At the r²SCAN+rVV10 level, a single Fe adatom on Ru(0001) shows a distance to the closest Ru atom at the transition state for the easiest surface hop of 2.37 Å, a vertical distance above the clean surface's outermost atom at the saddle of the minimum-barrier hop of 1.88 Å, a QTAIM (Bader) charge at the saddle point of the lowest-barrier hop of 0.41 e and a magnitude of the adatom's Hirshfeld spin moment at the transition state of the lowest-barrier hop of 3.41 μ_B.